Calculations on NbW₂S₆ [Cm, #8] with PBE+D3(BJ) (remark: doubtful) yield a density of electronic states g(E) within roughly 0.4 eV on either side of the Fermi level of 0.311 states/eV per atom.
With DFT-LDA, we obtain for Si₂CGe (112̄0) [P3m1, #156] (3.5 Å film) an electron affinity of 4.35 eV.
Calculations on SiC [P6₃/mmc, #194] with PBE+rVV10L yield a computed band gap Eg of 0.00 eV. Experimentally, SiC (3C) has a band gap of 2.3 eV (indirect; same value listed for 0 K and room temperature).
With PET-OMat-S (machine-learned potential), we obtain for a neutral aluminum interstitial in GaAlNAs [P3m1, #156] (36-atom cell, from the pure elements) a defect formation energy of -1.97 eV.
With WC, we obtain for the (010) surface of TiGeO4 [Cmmm] (6.4 Å film) a VBM depth below vacuum of 7.82 eV.
With HSE06@PBE, we obtain for LiBiSeTe (100) [Pmn2₁, #31] (8.9 Å film) an electron affinity of 4.12 eV.
Calculations on ordered W₀.₅Mo₀.₅OS [P6̄m2, #187] (under -1% of biaxial strain in the (0001) plane (on the ordered crystal's own axes)) with PBE+D3(BJ) yield a density of electronic states g(E) within roughly 0.4 eV on either side of the Fermi level of 0.136 states/eV per atom.
With HSE, we obtain for LaCuOS (112̄0) [P6̄m2, #187] (8.0 Å film) an electron affinity of 1.41 eV.